Ti₃Ge₂ in P4/mbm, no. 127 by DFT-PBEsol => N(E) within ~0.4 eV of E_F 0.806 states/eV per atom
Ta₂CoIrGe₂ in Pmc2₁, no. 26 by DFT-PBEsol => N(E) within ~0.4 eV of E_F 0.442 states/eV per atom, energy of mixing ΔE_mix (reference states: TaCoGe and TaIrGe, both in space group Pnma) -1.218 meV atom⁻¹
W₂Ru₃Ir₃ in P6̄m2, no. 187 by DFT (r2SCAN) => N(E) within ~0.4 eV of E_F 0.516 states/eV per atom
MgNb₂Ir₂ in P4/mbm, no. 127, Ta substituting for Nb (Ta_Nb), substitution level 1/12 by DFT (r2SCAN) => N(E) within ~0.4 eV of E_F 0.587 states/eV per atom
ScRu₃Sn₂ in P3̄m1, no. 164 by SCAN (remark: doubtful) => N(E) within ~0.4 eV of E_F 0.475 states/eV per atom
ZnIn₂ in Fm3̄m, no. 225, Sn substituting for In (Sn_In), substitution level 1/16 by DFT (r2SCAN) (remark: doubtful) => N(E) within ~0.4 eV of E_F 0.299 states/eV per atom
Al₄Zr₂C₅ in R3̄m, no. 166, F substituting for C (F_C) (next to 3 Al and 3 Zr), substitution level 1/20 by HISS => N(E) within ~0.4 eV of E_F 0.082 states/eV per atom
YZrN₂ in P4/mmm, no. 123 by hybrid DFT (HSE06) => N(E) within ~0.4 eV of E_F 0.203 states/eV per atom
HfTi₂VN₄ in P4mm, no. 99 by OFR2 => N(E) within ~0.4 eV of E_F 0.548 states/eV per atom
MoCuAl2 in Cmmm, neutral Al vacancy, 32-atom cell by DFT (r2SCAN) => N(E) within ~0.4 eV of E_F 0.410 states/eV per atom
Zr₂AlN in C2/m, no. 12 by DFT (r2SCAN) => N(E) within ~0.4 eV of E_F 0.361 states/eV per atom, polycrystalline shear modulus in the Voigt-Reuss-Hill approximation 85.64 GPa, aggregate Young's modulus Y (VRH) 214.8 GPa, Poisson's ratio ν_H in the Hill approximation 0.254, v_L (polycrystal) 6.782 km/s, v_t (polycrystal) 3.893 km/s
CaCu₄Al₈ in C2/m, no. 12, Pb substituting for Al (Pb_Al) (14-fold site), substitution level 1/16 by DFT (LDA) => N(E) within ~0.4 eV of E_F 0.260 states/eV per atom
Hf₂TiVO₈ in Pmmm, no. 47, Ta substituting for Hf (Ta_Hf) (site 1 of 2), substitution level 1/6 by rev-vdW-DF2 => N(E) within ~0.4 eV of E_F 0.342 states/eV per atom, spin polarisation near the Fermi level 73.94 %, net magnetic moment of the simulation cell (spin only) 4.003 Bohr magnetons, largest single-site spin moment (m_max) 1.320 Bohr magnetons
SrPdGe₃ in I4mm, no. 107 by optB86b-vdW => N(E) within ~0.4 eV of E_F 0.336 states/eV per atom
ErPdAsP in P4/nmm by DFT-PBEsol => N(E) within ~0.4 eV of E_F 1.653 states/eV per atom, spin polarisation near the Fermi level -61.53 %, largest single-site spin moment (m_max) 2.555 Bohr magnetons
Hf₂TiInC in P4/mmm, no. 123 by mTASK => N(E) within ~0.4 eV of E_F 0.550 states/eV per atom
Ti2IrRh5 in I4/mmm by DFT (LDA) => N(E) within ~0.4 eV of E_F 0.889 states/eV per atom
Ge₅Te₆ in C2/m, no. 12 by mTASK => N(E) within ~0.4 eV of E_F 0.442 states/eV per atom
Ni₁₁AgZnSb₃ in P4mm, no. 99 by DFT-PBEsol => N(E) within ~0.4 eV of E_F 0.783 states/eV per atom
L12 CrPt3 in Pm-3m, Hf substituting for Pt, 1 in 24 by MS1 => N(E) within ~0.4 eV of E_F 0.871 states/eV per atom, spin polarisation near the Fermi level 56.58 %, largest single-site spin moment (m_max) 3.078 Bohr magnetons
Cu3AsSe4 in I-42m, Cd substituting for As, 1 in 4 by DFT-PBEsol => N(E) within ~0.4 eV of E_F 0.476 states/eV per atom
TiNbWN3 in P-6, neutral W-on-Ti antisite, 36-atom cell by BEEF-vdW => N(E) within ~0.4 eV of E_F 0.157 states/eV per atom
hexagonal pentatitanium trisilicide by hybrid DFT (HSE06) => N(E) within ~0.4 eV of E_F 0.395 states/eV per atom
Eu₂ZnIn₃ in Cm, no. 8 by DFT (r2SCAN) => N(E) within ~0.4 eV of E_F 1.920 states/eV per atom, spin polarisation near the Fermi level 82.65 %, largest single-site spin moment (m_max) 6.926 Bohr magnetons, energy of mixing ΔE_mix (reference states: EuIn₂ and EuZn₂, both in space group Imma) -19.90 meV atom⁻¹